{"compound": "polar orthorhombic (Pca21) HfO2 with Sn on 6.25% of the cation sites", "system": "(001) film, +2% biaxial strain, Hf30Sn2O64 SQS cell, single domain, axis 1 = long axis, axis 3 ∥ P (fluorite reference)", "method": "LDA", "remark": "not checked against measurements", "elastic stiffness constant C11 [GPa]": 275, "elastic stiffness constant C22 [GPa]": 381, "elastic stiffness constant C33 [GPa]": 357, "elastic stiffness constant C23 [GPa]": 112, "elastic stiffness constant C13 [GPa]": 75, "elastic stiffness constant C12 [GPa]": 88}
{"compound": "hcp Ru(0001) / 7 atomic planes of N-terminated rock-salt TiN(111) / bcc Mo(110) junction", "system": "bottom-up layer order, 15:12:14 surface meshes in the common cell, largest strain 3.8%, in-plane misorientation of close-packed rows 19° between layers 1 and 2 and 0° between layers 2 and 3", "method": "PBEsol + Landauer transport", "remark": "the same calculation in r2SCAN missed its lab check on sharp joins of pure metals; an idealized interface", "areal resistance [fΩ m²]": 2.47, "mean electron reflection probability for incidence from the lower Ru [%]": 81.1, "average probability that an electron coming from the upper Mo is reflected [%]": 74.6, "Landauer conductance per unit area [×10¹⁵ S/m²]": 0.3149}
{"compound": "cerium-doped o-HfO2 (Pbcn), dopant content 6.25% of cation sites", "system": "epitaxial constraint: polar phase (001), biaxial strain +2%, orientation of lowest energy for this phase, 1 SQS, Hf30Ce2O64", "method": "LDA", "remark": "not checked against measurements", "min(a_pc, b_pc, c_pc) [Å]": 5.106, "middle pseudocubic lattice parameter [Å]": 5.304, "long-axis lattice parameter of the pseudocubic cell [Å]": 5.463}
{"compound": "beta-Si3N4", "space_group": "P6_3/m", "system": "defect pair of Al replacing Si and C replacing Si, defect charge 0, electron spin 1/2, point symmetry ~C1", "method": "HSE06", "total aluminum spin population [electrons]": 0.00, "total carbon spin population [electrons]": 0.00, "total nitrogen spin population [electrons]": 0.98, "total silicon spin population [electrons]": 0.02}
{"compound": "pseudomorphic Al on Ta(100)", "system": "3 monolayers", "method": "r2SCAN+rVV10", "electronic work function (EWF) [eV]": 4.65, "nearest-neighbor distance from the first layer to substrate Ta [Å]": 2.78, "average Bader charge of the first-layer atoms [e]": 0.18, "magnitude of the Hirshfeld spin moment per top-layer atom [μB]": 0.00}
{"compound": "CoSi", "space_group": "P2_13", "system": "C interstitial, lowest-energy site, C coordinated by 2 Si and 3 Co", "method": "r2SCAN", "nearest C–Si separation [Å]": 1.73, "nearest C–Co separation [Å]": 1.81, "separation of the carbon atom from the closest ideal C-neighboring silicon lattice site [Å]": 1.26}
{"compound": "short-circuited MoSi2/o-Hf0.5Zr0.5O2/MoSi2 heterostructure (polar Pca2_1 phase, Si-terminated electrodes, all layers (001)-oriented)", "system": "8 cation planes thick, ordered alloy, tetragonal MoSi2 strained to fit the film, abrupt single-domain model, polarization counted from cubic fluorite", "method": "TASK on r2SCAN+rVV10 geometries", "remark": "the same calculation in r2SCAN+rVV10 missed its lab check; includes any change in the interface's bonding", "n-type SBH difference between polarization states (away from minus toward the electrode) [eV]": -0.79}
{"compound": "TiO2:Ge (α-PbO2 structure, 2 Ge_Ti in the 8-f.u. cell)", "system": "1 SQS cell, stress = 0", "method": "HSE06 on r2SCAN+rVV10 geometries", "remark": "the same calculation in r2SCAN+rVV10 missed its lab check; these methods wrongly put other TiO2 phases below rutile; the α-PbO2-type cell's phonons weren't tested", "ΔE_tot w.r.t. the rutile-type phase [meV per formula unit]": -10.5}
{"compound": "freestanding (110)-oriented monoclinic HfO2 (P21/c) thin film with a thickness of 8 cation layers", "system": "1 HF adsorbed on each surface per 38 Å² cell", "method": "r2SCAN on r2SCAN+rVV10 geometries", "remark": "not checked against measurements", "γ_surf (mean of both faces, relative to the crystal and free HF at 0 K) [J/m²]": 0.57, "total energy referenced to the bulk monoclinic (P21/c) crystal and isolated HF molecules at T = 0 K [meV per cation]": 169.1, "adsorption energy per HF relative to the bare film (negative if favorable) [eV]": -2.577}
{"compound": "gas-phase reaction e + VH3 → VH2⁺ + H + 2e with rearrangement of the fragment ion", "method": "B2GP-PLYP-D3(BJ)//ωB97X-D3(BJ)", "remark": "not checked against measurements; an electronic state is unsure", "thermodynamic threshold energy at 0 K [eV]": 8.75}
{"compound": "amorphous Ga-Zn mixed oxide with a molar Ga-to-Zn ratio of 2:1", "system": "Ga atom (bonded to 4 O; 3.57 Å from the defect) at an O vacancy (charge +2; the missing O was bonded to 3 Ga; nearest metals Ga at 2.0 Å, Ga at 2.2 Å, Ga at 2.4 Å, Zn at 3.1 Å and Ga at 3.1 Å)", "method": "r2SCAN", "remark": "such values missed their lab check; a learned potential made the glass", "gallium-71 quadrupolar coupling C_Q [MHz]": 22.9, "EFG asymmetry parameter η": 0.37}
{"compound": "bare TiN(100) slab", "system": "tetrakis(dimethylamido)zirconium adsorbed on a full inhibitor layer of acetylacetone (enol) (bound by Hacac → C5H7O2* + ½ H2; 3.4 per nm²), simulation cell cross-section 1.78 nm²", "method": "optB88-vdW//r2SCAN+rVV10", "remark": "not checked against measurements; its electronic state is in doubt", "adsorption energy of the intact molecule, negative when bound [eV]": -0.90}
{"compound": "SiO2(101) surface (α-cristobalite) bearing 4.9 OH/nm² as single silanols", "system": "reaction O-TaCl4* + SiH4 → O-TaHCl3* + SiH3Cl (ligand swap with a co-reactant; following O-H* + TaCl5 → O-TaCl4* + HCl; the grafted Ta is bonded to one O and one OH of the surface), periodic surface cell, 1.63 nm²", "method": "rev-vdW-DF2//r2SCAN+rVV10", "remark": "not checked against measurements", "ΔE_ads before reaction (negative if bound) [eV]": -0.26, "energy of the separated products relative to the separated reactants [eV]": 0.58, "overall reaction energy at the best site found, separated reactants to separated products [eV]": 0.49, "reaction energy from separated reactants to adsorbed products, before desorption [eV]": 0.28, "desorption energy of the gas-phase product [eV]": 0.29}
{"compound": "unsupported (111) nanosheet comprising 3 cationic layers of orthorhombic Pca21-Hf0.5Zr0.5O2", "system": "polar c axis, layer-by-layer Hf/Zr ordering, coverage of 4 H2O on each face with 1 H⁺ relocated from the positive to the negative face, both per 45 Å²", "method": "r2SCAN+rVV10", "remark": "not checked against measurements", "percentage change from bulk in the separation of cation layers 1 and 2 (labelled from the positively polarised face) [%]": 0.1, "percentage change from bulk in the separation of cation layers 2 and 3 (labelled from the positively polarised face) [%]": -0.3}
{"compound": "Al(CH3)(ads) → Al(ads) + CH3(ads) on Rh(211)", "method": "rev-vdW-DF2", "aluminum-carbon distance in the activated complex (bond being broken) [Å]": 2.61, "TS imaginary mode frequency with a frozen slab (absolute value) [cm-1]": 111, "Bader charge on the adsorbate in the transition state (net) [e]": 1.30, "zero-point energy correction to the forward activation energy [eV]": -0.02}
{"compound": "wurtzite-type AlN containing Zr at 18.8% of cation sites and charge-balancing cation vacancies at 6.25% of cation sites", "system": "relaxed lattice parameters and positions (zero stress), one Al36Zr9N48 SQS, no configurational averaging", "method": "LDA", "remark": "the same calculation in r2SCAN+rVV10 missed its lab check", "high-frequency dielectric constant perpendicular to the c axis": 5.36, "optical dielectric constant along the c-axis": 5.64}